DFT results

the gas-phase dissociation Ru(chd)(CO)⁻ → Ru(CO)⁻ + chd, chd: 1,3-cyclohexadiene by ωB97M-V//ωB97X-D3(BJ) (remark: not checked against measurements) => D(0 K) 2.27 eV
NH₃* → NH₂* + H* on Ru(0001) by RPBE//rev-vdW-DF2 => forward barrier E_a,fwd, referenced to the adsorbed reactant 1.36 eV, apparent activation energy relative to the gas-phase reactant 0.72 eV